Simulation summary

Calculations on CsIF6 (space group R-3) with r2SCAN meta-GGA yield a cell volume per atom of 18.5 Å³/atom.